DFT-r2SCAN predicts that ordered MgGa$_{0.5}$Al$_{0.5}$ in C2/m, no. 12 has a Ga 4s orbital occupancy per atom of 1.5, a normalized first moment of the occupied Ga 4s projected density of states about E$_{F}$ of -6.01 eV, a Ga 4p orbital occupancy per atom of 2.8, a normalized first moment of the occupied Ga 4p projected density of states about E$_{F}$ of -2.99 eV, an Al 3p orbital occupancy per atom of 2.8 and a normalized first moment of the occupied Al 3p projected density of states about E$_{F}$ of -3.22 eV.